clean InP(110) with adsorbed SF6, molecular adsorbate, areal density 0.68 nm⁻² / r²SCAN+rVV10 (remark: at best metastable, as a reacted form is lower in r2SCAN+rVV10) / closest-contact distance between adsorbate F and surface In atoms not bonded to each other 2.78 Å / largest Δr(S–F) upon adsorption 0.026 Å